Compound & Symmetry & System & Method & Result \\
\hline
PbSnRh$_6$ & C2/m, monoclinic & C2/m-type ordering & DFT-HSE06 & DOS within ~0.4 eV of E$_F$ 0.753 states/eV per atom \\
Zr5NbC5 & C2/m & +1.5% uniaxial strain along [001] & DFT-PBEsol & DOS within ~0.4 eV of E$_F$ 0.334 states/eV per atom; strain energy 3.244 meV/atom; uniaxial stress (tension positive) 5.122 GPa \\
InCrTe$_4$ & P2/m, monoclinic & uniaxial strain ε = -4.5% along [010] & vdW-DF-cx & DOS within ~0.4 eV of E$_F$ 0.526 states/eV per atom; largest single-site spin moment (m$_{max}$) 2.460 Bohr magnetons \\
Zn$_3$Cr & I4/mmm, tetragonal & ferromagnetically ordered & DFT-HSE06 & DOS within ~0.4 eV of E$_F$ 0.307 states/eV per atom; near-E$_F$ spin polarization -19.64 %; largest single-site spin moment (m$_{max}$) 3.684 Bohr magnetons \\